LDA gives AlB2-type HfB2 (space group P6/mmm) (+1.6% uniaxial strain along [0001]) an electronic DOS in a window of about ±0.2 eV centered on the Fermi energy of 0.098 states/eV per atom, a strain energy of 2.862 meV/atom and an axial stress under uniaxial loading (tensile positive) of 6.785 GPa.

PBEsol+SOC predicts that hexagonal WC (space group P-6m2) (on the lattice of WN) has an electronic DOS in a window of about ±0.2 eV centered on the Fermi energy of 0.131 states/eV per atom.